Q: What does r²SCAN+rVV10 give for 2H-LaBr2 (P63/mmc) (at 300 K)?
A: The median free path (heat carriers) is 36 nm, the median speed (heat carriers) is 1.7 km/s and the median lifetime (heat carriers) is 16 ps.

Q: What does r2SCAN meta-GGA give for yttrium zirconate (C2/m) (temp. 300 K)?
A: The median free path (heat carriers) is 30 nm, the median speed (heat carriers) is 3.3 km/s and the median lifetime (heat carriers) is 8.0 ps.

Task: estimate the r2SCAN meta-GGA result for holmium monosilicate (P21/c) (temp. 300 K).
Answer: median free path (heat carriers) 19 nm, median speed (heat carriers) 2.7 km/s and median lifetime (heat carriers) 6.7 ps

Q: What does r²SCAN+rVV10 give for CuInSnSe4 (I-4) (temp. 300 K)?
A: The median free path (heat carriers) is 62 nm, the median speed (heat carriers) is 1.7 km/s and the median lifetime (heat carriers) is 34 ps.

Q: What does r2SCAN meta-GGA give for ε-vanadyl phosphate (Cc) (temp. 300 K)?
A: The median free path (heat carriers) is 23 nm, the median speed (heat carriers) is 3.3 km/s and the median lifetime (heat carriers) is 6.1 ps.

Task: estimate the r2SCAN meta-GGA result for Sr3GaN3 (P63/m) (temp. 300 K).
Answer: median free path (heat carriers) 48 nm, median speed (heat carriers) 2.8 km/s and median lifetime (heat carriers) 16 ps

Q: What does r2SCAN meta-GGA give for SnTa2O6 (C2/c) (at 600 K)?
A: The median free path (heat carriers) is 4.8 nm, the median speed (heat carriers) is 2.5 km/s and the median lifetime (heat carriers) is 2.4 ps.

Task: estimate the r²SCAN+U result for Ba3CaMo2O9 (C2) (at 600 K).
Answer: median free path (heat carriers) 7.0 nm, median speed (heat carriers) 2.6 km/s and median lifetime (heat carriers) 2.5 ps

Task: estimate the r2SCAN meta-GGA result for sternbergite (AgFe2S3) (Cmce) (at 300 K).
Answer: median free path (heat carriers) 32 nm, median speed (heat carriers) 1.7 km/s and median lifetime (heat carriers) 20 ps

Q: What does r²SCAN+U give for In2AlVO6 (R3) (temp. 600 K)?
A: The median free path (heat carriers) is 22 nm, the median speed (heat carriers) is 3.4 km/s and the median lifetime (heat carriers) is 5.4 ps.

Q: What does r²SCAN+rVV10 give for Ba2BiFeS5 (Pnma) (at 600 K)?
A: The median free path (heat carriers) is 16 nm, the median speed (heat carriers) is 1.9 km/s and the median lifetime (heat carriers) is 8.5 ps.

Q: What does r2SCAN meta-GGA give for LaScTeO6 (P-31c) (at 600 K)?
A: The median free path (heat carriers) is 9.3 nm, the median speed (heat carriers) is 2.7 km/s and the median lifetime (heat carriers) is 3.5 ps.